Simulation summary

formula  case  theory  remark  common logarithm of the fraction of sites occupied by the intact molecule at equilibrium at 250 °C, disregarding reactions
bare TiN(100)  bis(ethylcyclopentadienyl)ruthenium adsorbed on a full inhibitor layer of 1,3-diisopropylimidazol-2-ylidene (bound by IiPr → C9H15N2* + ½ H2; 1.7 per nm²), 1.78 nm² cell, gas at 10 Pa  transition-state theory on r²SCAN+rVV10  not checked against measurements; with estimated vibrations  -6.2